* Si(100)-(2×1) with two H per dimer, one on each dimer atom, reaction Si-H* + HfCp(OMe)3 → Si-OMe* + HfH(C5H5)(OMe)2 (HfCp(OMe)3 = (cyclopentadienyl)trimethoxohafnium), 1.18 nm² cell: ωB97M-V//r2SCAN+rVV10 (remark: r2SCAN+rVV10 missed its lab check on barriers; the saddle covers only part of the step) transition-state energy relative to the adsorbed state 0.70 eV, TS energy relative to separated reactants 0.04 eV
* amorphous SiO$_2$ with an areal OH density of 4.1 groups/nm², reaction O-H* + O-WF5* → (O)2WF4* + HF (later ligand exchange; following O-H* + WF6 → O-WF5* + HF; the grafted W is bonded to one O of the surface), 1.45 nm² cell: rev-vdW-DF2//r2SCAN+rVV10 (remark: r2SCAN+rVV10 missed its lab check on barriers; one patch of a glass that a learned potential made) reaction barrier 1.01 eV, reverse barrier from the adsorbed products 0.59 eV